Computed values

compound	case	method	remark	result
wurtzite GaN with B on 16.7% of the cation sites	stress-free, one quasi-random Ga40B8N48 cell	r2SCAN+rVV10	-	density 5.966 g/cm³; effective polar phonon frequency (perpendicular to c) 582 cm-1; effective polar phonon frequency (along c) 522 cm-1
Ta((CH3)3CN)(HN(CH3)2)(N(CH3)2)2(NH) adsorbed on N-terminated ε-TaN(10-11)	-	rev-vdW-DF2	-	shortest bond from adsorbate Ta to surface N 2.26 Å; shortest bond from adsorbate Ta to surface Ta 2.98 Å; shortest bond from adsorbate N to surface Ta 2.18 Å; shortest bond from adsorbate H to surface Ta 2.25 Å; C-C bond length within the adsorbate 1.54 Å; longest Ta-N bond length within the adsorbate 2.42 Å
reaction HMe-amd* → Me-amd* + H* on Al/Rh-terminated RhAl(110)	HMe-amd: N,N'-dimethylacetamidine, Me-amd: N,N'-dimethylacetamidinate	r2SCAN+rVV10//rev-vdW-DF2	the same calculation in rev-vdW-DF2 missed its lab check	activation barrier from the adsorbed reactant 0.46 eV; energy of the transition state relative to the gas-phase reactant -1.10 eV
aqueous cleavage of the Si-O bond of Si(OH)2F-OSiH3 (a cluster model of SiO2) by water (helped by NH4⁺)	3 further explicit waters, etchant at 1 mol/L, associative path	ωB97M-V/SMD//B3LYP-D4	this method missed its lab check; the change with temperature is unreliable	Gibbs energy barrier at 80 °C (largest rise from the reactants or any minimum reached first) 69.6 kJ/mol; log10 of the Eyring rate per bond in s⁻¹ (80 °C, 1 mol/L of etchant) 2.6
gas-phase reaction Mo(MeCp)(CO)2(NO) + Si(NH2)4 → Mo(NH2)(CO)2(NO) + Si(NH2)3(cyclo[C(CH3)CHCHCHCH])	second reactant: a molecular model of an amino group; surface modeled: silicon nitride	PW6B95-D3(BJ)//ωB97X-D3(BJ)	not checked against measurements; another of the model's groups binds in the highest saddle, which may lie too low	transition-state enthalpy at 298 K (relative to the separated reactants, singlet path, step 2 of 2) 146.9 kJ/mol
bare (0001)-oriented cobalt surface	surface Co atom (bonded to 9 Co, and to Cl of the adsorbate; level with the adsorbate-free surface's top heavy atom; one of 3 alike) beside reacted MoO2Cl2 (split into ClMoO2 (on Co) and Cl (on Co)), coverage 1.19 per nm²	r2SCAN ΔSCF on r2SCAN+rVV10 geometries	its lab check passed, but had no case like this; its calibration, in a metal, may not carry over; other products may be lower; about the mean of a spin-split line	core-level Co 2p3/2 binding energy (from the Fermi level, calibrated to one measured line) 778.26 eV
amorphous In-Zn oxide (In:Zn = 1:5)	In atom (bonded to 4 O; to 5 O without the defect; 2.10 Å from the defect) at an O vacancy holding two H (charge +2; as one H on metal and a hydroxyl; the missing O was bonded to 3 In; nearest metals In at 2.1 Å, In at 2.2 Å, In at 2.9 Å, Zn at 3.5 Å and In at 3.6 Å)	r2SCAN	not checked against measurements; a learned potential made the glass; without the cell's charged background, about 0.2 eV higher per unit of positive charge; with the core hole its sign may differ	initial-state In 1s binding-energy shift (relative to its element's mean in the defect-free film) 0.48 eV; initial-state In 1s binding-energy shift (relative to the same atom without the defect) 0.42 eV
Mo (110), bare	reaction C2H5S* → C2H5* + S* at a full inhibitor layer of diethyl sulfide (bound by Et2S → C2H5S* + C2H5*; 2.6 per nm²), 1.54 nm² cell	transition-state theory on r2SCAN+rVV10	this method missed its lab check on layers' densities and losses; other bonds change too; the loss may only thin the layer; the product can fall back, so it assumes a further step that takes 1 s; the products may lie far above their lowest places; the reference surface relaxed to a lower form	log10 of the net rate per site in s⁻¹, ignoring competing reactions (150 °C) 5.9; log10 of the net rate per site in s⁻¹, ignoring competing reactions (250 °C) 4.8; log10 of the net rate per site in s⁻¹, ignoring competing reactions (350 °C) 4.0; log10 of the net rate per site in s⁻¹, ignoring competing reactions (450 °C) 3.5
indium phosphide	point defect Sn_{P}	r2SCAN+rVV10	-	Bader charge of the Sn atom (defect charge -1) -0.35 e
N vacancy in an m-HfO₂(010) stack contacted on both sides by TiN(001) electrodes	4.2 Å inside the electrode from interface 1, at a site bonded to 6 Ti, 9.4×10¹³ per cm²	HSE06	one site in one model; only its sign was checked against measurements	shift of the electron barrier (positive if the effective work function rises) 0.01 eV
a-SiO₂ slab with a surface OH concentration of 4.1 per nm²	reaction O-H* + Si2H6 → O-SiH2(SiH3)* + H2 (first ligand exchange), 1.45 nm² cell	HSE06-D3(BJ)//r2SCAN+rVV10 with a CCSD(T) cluster correction	not checked against measurements; one patch of a glass that a learned potential made	adsorption energy before reaction (negative if bound) -0.62 eV; reaction energy (from the separated reactants to the separated products) -1.10 eV; reaction energy (from the separated reactants to the adsorbed products, before desorption) -1.15 eV; desorption energy of the gaseous product 0.05 eV
amorphous In-Ga-Zn oxide (In:Ga:Zn = 1:2:1)	O atom (bonded to 1 In, 1 Ga and 2 Zn at 1.96 to 2.13 Å), defect-free, quenched sample 2	LAK on r2SCAN geometries	such values missed their lab check; a learned potential made the glass	quadrupole coupling C_Q of ¹⁷O 2.05 MHz
amorphous Ga-Zn oxide (Ga:Zn = 2:1)	O atom (bonded to 2 Ga and 1 Zn at 1.81 to 1.99 Å) (the 2nd highest in coupling of 3 such), defect-free, quenched sample 1	HSE06 on r2SCAN geometries	such values missed their lab check; a learned potential made the glass	quadrupole coupling C_Q of ¹⁷O 5.66 MHz
amorphous InGaZnO4 of low density (5.53 g/cm³)	O atom (neighbours In at 2.07 Å (which has 6 O), In at 2.10 Å (5 O), In at 2.12 Å (5 O); 2.43 Å from the defect) at an O vacancy (charge +2; the missing O was bonded to 2 In, 1 Ga and 1 Zn; nearest metals Zn at 2.2 Å, In at 2.5 Å, In at 2.6 Å, Ga at 3.0 Å and Ga at 3.3 Å), 1 eV broadening, energy scale calibrated to ZnO's measured peak	r2SCAN with half a core hole	not checked against measurements; a learned potential made the glass; includes a lasting rearrangement of the glass	peak cross-section of the O K-edge absorption (1st of 3 peaks) 0.91 Mb; peak cross-section of the O K-edge absorption (2nd of 3 peaks) 1.02 Mb; peak cross-section of the O K-edge absorption (3rd of 3 peaks) 0.35 Mb
amorphous In-Ga-Zn-O (In:Ga:Zn = 10:1:1)	O atom (bonded to 3 In; 3.56 Å from the defect) at an O vacancy holding one H (charge +1; as H on metal; the missing O was bonded to 2 In and 1 Ga; nearest metals Ga at 2.0 Å, In at 2.4 Å, In at 2.7 Å, In at 3.1 Å and In at 3.3 Å)	HSE06 on r2SCAN geometries	such values missed their lab check; a learned potential made the glass	quadrupole coupling C_Q of ¹⁷O 4.87 MHz
CO on H-terminated Si₀.₅Ge₀.₅(100)-(2×1), with one H per dimer atom	coverage 0.82 per nm², intact	HSE06-D3//r2SCAN+rVV10	not checked against measurements; one random arrangement of the alloy; at best metastable, as a reacted form is lower in r2SCAN+rVV10	adsorption energy (negative if bound) -0.21 eV
amorphous In-Ga-Zn-O (In:Ga:Zn = 2:1:1)	Ga atom (bonded to 5 O; 3.89 Å from the defect) at an O vacancy (charge +2; the missing O was bonded to 4 In; nearest metals In at 2.1 Å, In at 2.2 Å, In at 2.6 Å, In at 2.9 Å and In at 3.5 Å)	r2SCAN	not checked against measurements; a learned potential made the glass; without the cell's charged background, about 0.2 eV higher per unit of positive charge; with the core hole its sign may differ	initial-state Ga 1s binding-energy shift (relative to its element's mean in the defect-free film) -0.26 eV; initial-state Ga 1s binding-energy shift (relative to the same atom without the defect) 0.10 eV
bare RuAl(110)	O atom (bonded to C) of intact adsorbed Co(CO)3(NO), coverage 1.00 per nm²	r2SCAN on r2SCAN+rVV10 geometries	at best metastable, as a reacted form is lower; a charge-transfer final state, so the main line may lie higher	Bader charge of O (with the core hole, counting its charge) -0.71 e; adsorbate's gain of Bader electrons with the core hole (which overstates the charge transfer) 0.90
amorphous In-Ga-Zn oxide (In:Ga:Zn = 5:1:3)	In atom (with a share of the trapped electrons; neighbours O at 2.10, 2.17, 2.18, 2.41 and 2.41 Å; nearest metal In at 3.04 Å; 2.58 Å from the defect) at an O vacancy holding one H (charge -1; as H on metal; the missing O was bonded to 3 In and 1 Zn; nearest metals In at 1.7 Å, Zn at 2.1 Å, In at 2.5 Å, In at 2.6 Å and In at 3.4 Å)	LAK on r2SCAN geometries	such values missed their lab check, which had only other elements; a learned potential made the glass; it may ionize in a larger cell; metals trap two of the electrons, and in HSE06 such forms are almost never as stable as charge +1	quadrupole coupling C_Q of ¹¹⁵In -213 MHz; field-gradient asymmetry η 0.63
oxygen vacancy (V_O) in amorphous gallium zinc oxide with Ga:Zn = 1:2	mean over sites	HSE06 (relaxed in HSE06)	a learned potential made the glass; not checked against measurements; the RPA puts such levels lower in energy	transition level below conduction band (+2/0) 0.28 eV; transition level below conduction band (+2/0, after any downhill hop at each charge) 0.17 eV; transition level below conduction band (+2/0, with both charges kept at one site) 0.45 eV
gas-phase dissociative electron attachment e⁻ + Mo(NtBu)2H2 → Mo(NtBu)2H + H⁻	-	B2GP-PLYP-D3(BJ)//ωB97X-D3(BJ)	not checked against measurements	thermochemical threshold energy at 0 K 2.62 eV
cubic yttrium oxide	point defect Ruᵢ, in the growth that favours it most, with chemical potentials relative to the elements of 0 eV for Ru	r2SCAN with HSE06 band edges	a lower state may be missing; not checked against measurements	formation energy with Fermi level at valence band top (charge +2) -2.39 eV; formation energy with Fermi level at valence band top (charge +1) 1.21 eV; formation energy with Fermi level at valence band top (charge 0) 5.33 eV; formation energy with Fermi level at valence band top (charge -1) 10.19 eV; formation energy with Fermi level at valence band top (charge -2) 14.82 eV; formation energy with Fermi level in mid gap 3.27 eV
process H₂O + SiCl₃(OH) → HCl + SiCl₂(OH)₂ in the aqueous phase	undissociated molecules at 1 mol/L in pure water, no explicit solvent	ωB97M-V/SMD//B3LYP-D4	checked against only a few measurements	Gibbs energy of reaction at 25 °C -23.2 kJ/mol; electronic energy of reaction -10.7 kJ/mol
monoclinic hafnium oxide	point defect Feᵢ, charge -1, spin 1/2, about C1 symmetry, nucleus: Hf with 7 O at 2.04 to 2.25 Å, 4.43 Å from the atom with the most spin	HSE06	hardly checked against measurements for such a metal; the orbital term is left out, and may be large; the isotropic part lacks core polarization	isotropic ¹⁷⁷Hf hyperfine coupling a 10.5 MHz; axial ¹⁷⁷Hf hyperfine coupling b (A∥ = a + 2b) 0.84 MHz
amorphous In-Ga-Zn-O (In:Ga:Zn = 3:1:2)	In atom (with a share of the trapped electrons; neighbours O at 2.16, 2.23, 2.24, 2.31 and 2.34 Å; nearest metal In at 2.96 Å; 2.6 Å from the defect) at interstitial H (charge -1; as a hydroxyl; nearest metals Zn at 2.4 Å, Zn at 2.4 Å, In at 2.6 Å, In at 2.7 Å and In at 2.9 Å)	LAK on r2SCAN geometries	such values missed their lab check, which had only other elements; a learned potential made the glass; the structure isn't a minimum in HSE06; it may ionize in a larger cell; metals trap two of the electrons, and in HSE06 such forms are almost never as stable as charge +1; includes a lasting rearrangement of the glass	quadrupole coupling C_Q of ¹¹⁵In -94 MHz; field-gradient asymmetry η 0.88
the gas-phase dissociative ionization e⁻ + TiCl(OH)2 → TiCl(OH)⁺ + OH + 2 e⁻	-	B2GP-PLYP-D3(BJ)//ωB97X-D3(BJ)	not checked against measurements	thermochemical threshold energy at 0 K 12.46 eV
amorphous In-Ga mixed oxide with a molar In-to-Ga ratio of 1:1	O atom (bonded to 2 In and 1 Ga; 2.72 Å from the defect) at interstitial H (charge -1; as H on metal; nearest metals In at 1.8 Å, Ga at 2.3 Å, Ga at 2.9 Å, In at 3.0 Å and Ga at 3.2 Å)	LAK on r2SCAN geometries	such values missed their lab check; a learned potential made the glass; usually not the lowest form at this charge	quadrupole coupling C_Q of ¹⁷O 4.65 MHz
(213̄4) twin boundary in hcp Ru	-	PBEsol	the same calculation in r2SCAN missed its lab check	grain boundary energy 2.145 J/m²
amorphous In-Ga-Zn-O (In:Ga:Zn = 4:1:1)	O atom (bonded to 2 In and 1 Ga at 1.90 to 2.19 Å), defect-free, quenched sample 2	r2SCAN with semicore states	such values missed their lab check; a learned potential made the glass	quadrupole coupling C_Q of ¹⁷O 4.50 MHz
polar orthorhombic (Pca21) ZrO2 with Ti on 6.25% of the cation sites	(111) film at 0% biaxial strain, one quasi-random Zr30Ti2O64 cell, uniform polarization reversal through the tetragonal structure	PBEsol	the same calculation in r2SCAN+rVV10 missed its lab check; real films switch at far lower fields	intrinsic coercive field from the path's steepest slope (forward) 9.2 MV/cm; intrinsic coercive field from the path's steepest slope (backward) 9.5 MV/cm
phosphorus-doped oxide (PSG) with 1 P per 8 Si (Si₃₂P₄O₇₄ cell)	one Ne atom, at one cell's bottleneck, in a ring of 5 Si, 1 P and 6 O atoms, centred 2.13 Å from the nearest atom of the undisturbed glass, closest contact Ne to O 2.40 Å	transition-state theory on r2SCAN+rVV10	not checked against measurements; the glass is a bond-switching model; uncertain by an order of magnitude or more; a real film may be far more permeable	log10 of the permeability in mol/(m s Pa) (that cell's, dilute gas, 25 °C) -22.7; log10 of the permeability in mol/(m s Pa) (that cell's, dilute gas, 200 °C) -19.5; log10 of the permeability in mol/(m s Pa) (that cell's, dilute gas, 400 °C) -17.8; log10 of the permeability in mol/(m s Pa) (that cell's, dilute gas, 900 °C) -16.1
Ir(111), with a quarter layer of O in fcc hollows (2×2)	surface Ir atom (bonded to 9 Ir, and to Cl of the adsorbate; 1.2 Å below the adsorbate-free surface's top heavy atom) beside intact adsorbed SiMe3Cl, coverage 0.98 per nm²	r2SCAN on r2SCAN+rVV10 geometries	at best metastable, as a reacted form is lower	Bader charge of Ir (ground state) 0.04 e; Bader charge of Ir (with the core hole, counting its charge) -0.12 e